Calculated properties

compound & symmetry & case & method & formation enthalpy [eV per atom] & expt. \\
\hline
rhombohedral LuWC2 & R-3m & - & r2SCAN & -0.37 & - \\
orthorhombic ScZrTe3 & Imm2 & - & r2SCAN & -1.18 & - \\
triclinic KCaVO4 & P-1 & non-spin-polarized & HSE06 & -2.67 & - \\
LaZnGa2AlP4O & P3m1 & - & PBEsol & -1.02 & - \\
trigonal PbLa4Ti4O15 & P-3c1 & - & r2SCAN & -3.41 & - \\
hexagonal zirconium dichloride & P63/mmc & - & HSE06+D3 & -1.94 & ZrCl2 (phase not stated): formation enthalpy -502 kJ/mol, or -1.734 eV/atom (298.15 K) \\
rhombohedral YAlH6 & R-3m & - & r2SCAN & -0.35 & - \\
trigonal Pd3Au2Cd & P-3m1 & - & r2SCAN & -0.27 & - \\
Lu2Si2O7 & P21/c & - & r2SCAN & -3.48 & - \\
RbTeO3 & Cc & - & r2SCAN & -1.38 & - \\
tetragonal Cu2In9N8 & I-4m2 & - & r2SCAN & -0.02 & - \\
cubic MnNi4Al3 & Im-3m & - & r2SCAN & -0.57 & - \\
hexagonal Sr(N3)F & P-6m2 & - & PBE0 & -1.24 & - \\
orthorhombic Ba3GeTe5 & Pnma & - & r2SCAN+rVV10 & -1.42 & - \\
rhombohedral YScMg2 & R-3m & - & r2SCAN & 0.06 & - \\
Ni2BeSi & Fm-3m & - & PBEsol & -0.59 & - \\